{"compound": "reaction NiH(tmeda)Cl* → Ni(tmeda)Cl* + H* on Al-terminated Ni2Al3(10-11)", "system": "tmeda: tetramethylethylenediamine", "method": "RPBE//rev-vdW-DF2", "forward activation barrier from the adsorbed reactant [eV]": 0.48}
{"compound": "alpha-Al2O3", "system": "C replacing Al paired with Cl replacing O, charge-state-specific ground-state geometry", "method": "DD-r2SCAN", "remark": "not checked against measurements", "ε(+/0) − Ev [eV]": 6.01, "dε(+1/0)/dP, referenced to the VBM [meV/GPa]": 7, "shift per unit pressure of the (+1/0) trap depth measured from the conduction band edge, EC − ET [meV/GPa]": 43}
{"compound": "amorphous GaZnO_x (Ga/Zn = 5/1)", "system": "Ga atom (bonded to 5 O; to 4 O without the defect; 2.71 Å from the defect) at interstitial H (charge -1; as a hydroxyl; nearest metals Ga at 2.3 Å, Ga at 2.6 Å, Ga at 2.7 Å, Zn at 3.0 Å and Ga at 3.2 Å)", "method": "DFT (r2SCAN)", "remark": "such values missed their lab check; a learned potential made the glass; metals trap two of the electrons; includes a lasting rearrangement of the glass", "NQCC C_Q for Ga-71 [MHz]": 11.7, "quadrupole asymmetry parameter η": 0.37}
{"compound": "C-type Y2O3", "system": "N replacing O paired with Si replacing Y, charge-state-specific ground-state geometry", "method": "hybrid DFT (HSE06)", "remark": "the supercell may bias an open shell's anisotropy; not checked against measurements", "lowest principal value of the elastic dipole tensor for q = +1, EF = E_VBM (positive = expansive) [eV]": -12.6, "elastic dipole P_mid (intermediate eigenvalue, positive for outward expansion of the crystal), charge +1, EF = VBM [eV]": -9.7, "highest elastic dipole principal value for the defect with charge +1, Fermi level at the top of the valence band (expansion positive) [eV]": -7.1}
{"compound": "bare Rh(111) slab", "system": "C atom (bonded to 3 H and Pt; one of 2 alike) of intact adsorbed Pt(MeCp)Me3, 1.01 nm⁻² coverage", "method": "PBEsol ΔSCF on r2SCAN+rVV10 geometries", "remark": "its lab check passed, but had no case like this; partly dissociated, with a bond stretched by over 18%", "C 1s BE (vs. EF, one-point calibration to experiment) [eV]": 283.26}
{"compound": "ferroelectric orthorhombic HfO2", "system": "N replacing O, on O bonded to 3 Hf at 2.10 Å on average, magnetization 1 μB per cell at charge 0 and 0 μB per cell at charge -1, not the lowest-energy form at charge -1", "method": "hybrid DFT (HSE06)", "remark": "such barriers missed their lab check, and real ones can be far lower", "classical barrier for electron capture at charge state 0 (configuration-coordinate diagram) [eV]": 1.46, "Marcus barrier for electron capture in charge state 0 [eV]": 1.34, "Marcus hole-capture barrier, q = -1 [eV]": 0.26}
{"compound": "decomposition of surface-bound O3 to surface-bound O2 and O on Ru(0001) already carrying 9.8 O adatoms per nm²", "system": "lateral cell area: 1.02 nm²", "method": "harmonic transition-state theory on RPBE//rev-vdW-DF2", "remark": "any barrier to entering the layer is left out; no saddle was found on the path", "log10 of the reactive sticking probability at 300 °C, assuming no blocking by the layer": 0.0}
{"compound": "bare hexagonal La2O3(0001)", "system": "Cl atom (bonded to 2 La of the surface; accepting an H bond from O) of reacted HCl (split into Cl (on La) and H (on O)), coverage 0.83 per nm²", "method": "HSE06 ΔSCF on r2SCAN+rVV10 geometries", "remark": "not checked against measurements; other products may be lower; a little less sure, as it converged slowly", "ΔBE(Cl 2p3/2) vs. Cl bonded to H in HCl(g) [eV]": -4.87}